Simulation summary

We ran r²SCAN+rVV10 on the etch step (*Ge)2(*GeH)GeF + F2(g) → (*Ge)2GeF2 + *GeHF (F2 breaking the Ge-Ge dimer bond) on Ge(100)-(2×1), with one H on each dimer atom (1.28 nm² cell) and found that its shorter newly formed Ge-F bond length in the product is 1.74 Å and its longer new Ge-F bond, product-state length is 1.79 Å.

We ran r²SCAN+rVV10 on the etch step (*Ge)(*Si)GeF2 + HF(g) → (*Ge)GeF3 + *SiH (HF breaking the Ge-Si back bond; once the site has reacted with 1 F2) on Si0.5Ge0.5(100)-(2×1), with one F on each dimer atom (at the Ge that starts bonded to F at 1.72, F at 1.78, Si at 2.40 and Ge at 2.43 Å, whose 2.40 Å bond breaks, 1.22 nm² cell) (remark: one random arrangement of the alloy) and found that its bond length d_Ge–F in the product for the bond formed in the reaction is 1.71 Å and its bond length d_Si–H in the product for the bond formed in the reaction is 1.49 Å.